Computed values

Task: estimate the r2SCAN result for Ba₂Pd₆ZnP (R3̄m, rhombohedral).
Answer: 3p-projected electron count per P site in the occupied bands 3.8 and centroid of the occupied P 3p PDOS (EF = 0) -4.18 eV

Task: estimate the r²SCAN+rVV10 result for C₁₆H₁₂CdN₁₀S₂ (P1̄, triclinic).
Answer: me* at 4° from a 2.6 m_e and conduction-band effective mass at 4° to the b direction 6.8 m_e